gaseous tBuCHO⁺, doublet, cation of: 2,2-dimethylpropanal | ωB97X-D3(BJ) | minimum Hirshfeld charge on a single CH3 group: 0.13 e | maximum Hirshfeld partial charge among the CH3 groups: 0.15 e | Hirshfeld charge q of the C atom without C–H bonds: 0.07 e | q_Hirshfeld(CH group): 0.45 e | net Hirshfeld charge on the O atom: 0.04 e | lowest integrated Hirshfeld spin density on a single CH3 group: 0.03